First-principles data

hexagonal Co1 Ni1 (P-6m2, #187), (11-20) surface plane, 6.1 Å slab / LDA / work function 4.86 eV
monoclinic Ga6 In1 N3 P1 Sb3 (Cm, #8) / PBEsol / enthalpy of formation -0.03 eV atom⁻¹
hexagonal Rh1 Si3 Y2 (P6_3/mmc, #194), hafnium replacing yttrium (next to 12 Si), 1 of 8 replaced / PET-MAD-S 1.6 (machine-learned potential) / substitution energy E_sub 1.12 eV
tetragonal Ag1 B2 Cu1 S4 (I-4, #82) / LDA / mixing energy relative to CuBS2 and AgBS2 in the I-42d structure 26.92 meV/atom
YMoN3 (C2/c) / r2SCAN / optical transition energy (median) 5.250 eV
orthorhombic Pt1 Si2 Zr1 (Cmcm, #63), (001) surface plane, 7.8 Å slab / r2SCAN / surface formation energy 1.62 J/m²
monoclinic Ga2 S1 Se1 Te1 (Cm, #8), (010) surface plane, 7.8 Å slab / r2SCAN / surface formation energy 0.30 J/m²
cubic C1 Ga2 Ti6 (Fm-3m, #225), (111) surface plane, 4.7 Å slab / PBEsol / mean NN distance 2.227 Å / z_max − z_min of the slab's atomic positions 2.356 Å / minimum nearest-neighbour distance 2.046 Å
monoclinic Ag2 Ge1 Sr2 (C2/c, #15), (100) surface plane, 9.8 Å slab / r2SCAN / work function 2.32 eV
Ni3Al (Pmmn), (001) surface, 8.6 Å film / LDA (remark: doubtful: it includes the strain energy of another functional's geometry) / surface formation energy 2.38 J/m²
U2N2Te (I4/mmm) / HSE06 (remark: doubtful) / calculated VBM–CBM gap 0.30 eV
Ag2PbGeS4 (Ama2), Br substituting for S (site 3 of 3), 12.5% Br / HISS / calculated maximum gap around the Fermi energy 1.527 eV / calculated energy of the lowest unoccupied state relative to the highest occupied state 1.527 eV / total spin moment per cell 1 μ_B / largest local magnetic moment (spin contribution) 0.232 μ_B; vs experimental value: undoped Ag2PbGeS4 (orthorhombic, Ama2): band gap 1.68 eV